Computed values

formula & symmetry & functional & bulk modulus B [GPa] \\
\hline
Mn4PdPtNi4 & P4/m & PET-OMat-S (machine-learned potential) & 150 \\
La2PAs & No. 123 & PBEsol & 75 \\
Hf2VB6 & No. 191 & PET-MAD-S 1.6 (machine-learned potential) & 227 \\
Cs2NiCl5 & P4/mmm & HSE06 & 12 \\